BaPbZrNbO6 in I4/mmm by MACE-MPA-0 (machine-learned potential) (remark: doubtful: the cell and its end members may not have kept one structure) → energy of mixing from BaPbNb2O6 and BaPbZr2O6 in the P4/mmm structure 5.732 meV/atom